- Co2Ni [P-3m1]: SevenNet-0 (machine-learned potential) formation energy per atom 0.00 eV per atom
- GeSe4Sn [P2/m]: LDA (remark: doubtful: it includes the strain energy of another functional's geometry) formation energy per atom -0.23 eV per atom